DFT results

- Cd2BiSbO6 (space group R-3), on the lattice of Zn2BiSbO6: GW (G₀W₀@r2SCAN) calculated smallest direct gap 3.652 eV, median optical transition energy E_med 8.940 eV
- Mg3S2Te (space group P-3m1, No. 164), -1% uniaxial strain along [11-20]: PBE0 calculated smallest direct gap 2.396 eV